DFT results

Pd at the Σ9 (221)[1-10] symmetric tilt grain boundary in bcc Mo (one solute atom per 0.89 nm²) was studied in RPBE (remark: the same calculation in r2SCAN missed its lab check), where its segregation energy at the most stable site, relative to a substitutional site in bulk Mo (negative = favorable segregation) equals -1.32 eV.

A vanadium dopant on a Ga site in monoclinic gallium oxide (q = +2 defect at the Ga(oct) position) was studied in HSE06 (partly with r2SCAN force constants) + T-matrix (remark: not checked against measurements; the defect's scattering is probably a little low; a charged defect's resonance can depend on the cell's size; the change in the bonds probably reaches beyond the atoms calculated), where its ν_res, lowest resonant scattering frequency of phonons, sharp or broad, from phase shifts equals 2.9 THz.

Within HSE06 on r2SCAN geometries, SiGe (F-43m) with Pb on 1.56% of the Si sites (3.7×10²⁰ cm⁻³) (ordered alloy, periodic array of neutral dopants, at the undoped r2SCAN lattice, no spin-orbit coupling) (remark: not checked against measurements) is found to have a L-valley energy relative to the conduction band minimum in the undoped host of 0.427 eV and a change in L-valley energy upon doping, measured from the conduction band edge of -0.010 eV.

Within LAK on r2SCAN geometries, an O atom (bonded to 3 Ga; 2.73 Å from the defect) at an O vacancy (charge +2; the missing O was bonded to 4 Ga; nearest metals Ga at 2.1 Å, Ga at 2.3 Å, Ga at 2.4 Å, Ga at 2.7 Å and Ga at 3.1 Å) in a-In-Ga-O (cation ratio In:Ga = 1:5) (remark: such values missed their lab check; a learned potential made the glass; includes a lasting rearrangement of the glass) is found to have a nuclear quadrupole coupling constant C_Q of ¹⁷O of 6.46 MHz.